Calculated properties

Crystal	Symmetry	System	Method	Lattice thermal conductivity (a) [W/(m K)]	Lattice thermal conductivity (b) [W/(m K)]	Lattice thermal conductivity (c) [W/(m K)]
SrTi(PO4)2	C2/c	at 600 K	DFT (r2SCAN)	1.3	2.1	1.7